DFT results

diamond cubic silicon [Fd-3m, no. 227], (Se$_\text{Si}$–Te$_\text{Si}$) defect complex, q = +1, S = 1/2, approximately C_3v symmetry by PBEsol on HSE06 geometries (remark: probably depends on the cell's size; sensitive to the k-mesh) → summed spin population Σρ(Se) 0.03 electrons, summed spin population Σρ(Si) 0.96 electrons, summed spin population Σρ(Te) 0.01 electrons